Calculated properties

| compound | space group | case | functional | heat of formation [eV atom⁻¹] | experiment |
|---|---|---|---|---|---|
| cubic RhSi | P2_13 | - | r2SCAN meta-GGA | -0.80 | formation enthalpy -0.63312 eV/atom |
| cubic ZrTa | Fd-3m | NSP calculation | r2SCAN meta-GGA | 0.04 | - |